Computed values

| formula | symmetry | case | functional | result |
|---|---|---|---|---|
| orthorhombic calcium carbonate | No. 59 | in the unit cell of SrCO3 | HSE06 | computed direct gap E_g,dir 6.384 eV; direction-averaged hole mass m_h (harmonic mean) 1.892 m₀ |
| FeSi2C6P6 | P-31m | - | HSE06 | computed direct gap E_g,dir 0.917 eV |